DFT results

[DFT-PBEsol] Nb14WPt (Cmmm), neutral C interstitial, 32-atom cell, from the pure elements: E_form = -0.33 eV
[DFT-HSE06] monoclinic ordered GeSe0.25Te0.75 (Cm, monoclinic), neutral point defect Se_{Te} (site 1 of 2), 24-atom host supercell, chemical potentials taken from the elemental phases (remark: doubtful: it includes the strain energy of another functional's geometry): E_form = -0.11 eV
[r²SCAN+D3(BJ)-ATM] orthorhombic HC2N3 (Cmc21, orthorhombic), neutral point defect Vac_{H}, 48-atom host supercell, chemical potentials taken from the elemental phases: E_form = 2.29 eV
[DFT-PBEsol] rhombohedral Mg4PdAg2 (R-3m, rhombohedral), neutral point defect Mg_{Pd}, 28-atom host supercell, chemical potentials taken from the elemental phases: E_form = 1.48 eV